Simulation summary

L12 Mn3Sb (Pm-3m), (111)-oriented surface, t_film = 4.3 Å by DFT-HSE06 -> density of states within about 0.2 eV of the Fermi level 0.374 states/eV per atom, spin polarisation near the Fermi level -77.21 %, largest spin moment on one atom 4.178 μB
CaSc2Zn9 (C2/m), (100) surface, 12.8 Å film by HISS -> density of states within about 0.2 eV of the Fermi level 0.397 states/eV per atom
YTiIr2Al (I-4m2) by optB86b-vdW -> density of states within about 0.2 eV of the Fermi level 0.764 states/eV per atom
Ir2NiO6 (P4_2/mnm), (101)-oriented surface, t_film = 8.0 Å by DFT-PBEsol -> density of states within about 0.2 eV of the Fermi level 0.554 states/eV per atom, spin polarisation near the Fermi level -13.00 %, largest spin moment on one atom 0.468 μB
ZrTiCoPd (P4mm) by HISS -> density of states within about 0.2 eV of the Fermi level 0.572 states/eV per atom, mean Fermi velocity 3.350 10⁵ m/s
Sc4Ag2ZnGa (R-3m), (11-20)-oriented surface, t_film = 7.1 Å by DFT-r2SCAN -> density of states within about 0.2 eV of the Fermi level 0.901 states/eV per atom
ZrAu (P4/nmm), (101)-oriented surface, t_film = 12.2 Å by DFT-HSE06 -> density of states within about 0.2 eV of the Fermi level 0.568 states/eV per atom
Ti2As, (001) film, about 14 Å thick, with Zr for the outermost Ti by DFT-PBEsol -> density of states within about 0.2 eV of the Fermi level 0.987 states/eV per atom
Zr2MoAu (P4/mmm), (110)-oriented surface, t_film = 7.2 Å by HSE03+SOC -> density of states within about 0.2 eV of the Fermi level 0.770 states/eV per atom
Rh5Zn4Si (P4/mmm), (110)-oriented surface, t_film = 6.2 Å by rev-vdW-DF2 -> density of states within about 0.2 eV of the Fermi level 0.828 states/eV per atom
V5MoMn4 (P4/mmm), (110)-oriented surface, t_film = 8.1 Å by DFT-r2SCAN -> density of states within about 0.2 eV of the Fermi level 0.868 states/eV per atom
SrMg2AuGa (I4mm), (100)-oriented surface, t_film = 6.6 Å by DFT-HSE06 -> density of states within about 0.2 eV of the Fermi level 0.469 states/eV per atom
WSnS3Se (Imm2), (110) surface, 15.3 Å film by DFT-HSE06 -> density of states within about 0.2 eV of the Fermi level 0.178 states/eV per atom
IrPtSn4 (P4/mmm), (101)-oriented surface, t_film = 14.8 Å by vdW-DF-cx -> density of states within about 0.2 eV of the Fermi level 0.309 states/eV per atom
Au2SnSb (R-3m), (11-20)-oriented surface, t_film = 4.1 Å by DFT-HSE06 -> density of states within about 0.2 eV of the Fermi level 0.333 states/eV per atom
layered perovskite Sr2RuO4, (100)-oriented surface, t_film = 3.8 Å by DFT-PBEsol -> density of states within about 0.2 eV of the Fermi level 0.698 states/eV per atom
MgBi2 (C2/m) by rVV10 -> density of states within about 0.2 eV of the Fermi level 0.417 states/eV per atom
VPt (P4/mmm), (101) surface, 19.8 Å film by DFT-r2SCAN -> density of states within about 0.2 eV of the Fermi level 0.811 states/eV per atom
Zr2GaN (R3m) by r²SCAN+SOC -> density of states within about 0.2 eV of the Fermi level 0.385 states/eV per atom, mean Fermi velocity 4.637 10⁵ m/s
RuRh2Pt (P4mm), (110) surface, 7.6 Å film by TM -> density of states within about 0.2 eV of the Fermi level 1.540 states/eV per atom
In2AlSb3 (Cm) by DFT-r2SCAN -> density of states within about 0.2 eV of the Fermi level 0.383 states/eV per atom
Ti8C2N3 (C2/m), (110) surface, 15.3 Å film by DFT-HSE06 -> density of states within about 0.2 eV of the Fermi level 0.427 states/eV per atom
NbAu (P4/mmm), (110) surface, 12.0 Å film by DFT-HSE06 -> density of states within about 0.2 eV of the Fermi level 0.540 states/eV per atom
LaYRuPd (F-43m), (110)-oriented surface, t_film = 9.9 Å by vdW-DF3-opt1 -> density of states within about 0.2 eV of the Fermi level 0.643 states/eV per atom
HfPt3Pd4 (Immm), (010)-oriented surface, t_film = 6.0 Å by r²SCAN+SOC -> density of states within about 0.2 eV of the Fermi level 0.911 states/eV per atom
Mg5Zn (R32) by DFT-PBEsol -> density of states within about 0.2 eV of the Fermi level 0.354 states/eV per atom
SrRh2SiGe (P4/nmm) by DFT-HSE06 (remark: doubtful) -> density of states within about 0.2 eV of the Fermi level 0.415 states/eV per atom
Ti4InSnC2 (P-6m2) by DFT-PBEsol -> density of states within about 0.2 eV of the Fermi level 0.375 states/eV per atom, shear modulus (Hill average) 104.9 GPa, Young's modulus (Hill average) 253.0 GPa, elastic constant C11 296.4 GPa, elastic constant C12 79.76 GPa, elastic constant C13 67.89 GPa
Ru3B (Cmcm), (110)-oriented surface, t_film = 5.3 Å by r²SCAN+D3(BJ)-ATM+SOC -> density of states within about 0.2 eV of the Fermi level 1.027 states/eV per atom
Ti3Mo3Al2 (R32), (10-10)-oriented surface, t_film = 8.1 Å by r²SCAN+SOC -> density of states within about 0.2 eV of the Fermi level 0.928 states/eV per atom
YSc2Pd4Zn (R-3m), (11-20)-oriented surface, t_film = 6.8 Å by DFT-HSE06 -> density of states within about 0.2 eV of the Fermi level 0.475 states/eV per atom
Ti4CoZn3 (P4/mmm), (110)-oriented surface, t_film = 4.3 Å by PBEsol+SOC -> density of states within about 0.2 eV of the Fermi level 0.964 states/eV per atom, largest spin moment on one atom 0.923 μB, largest orbital moment on one atom, in size 0.017 μB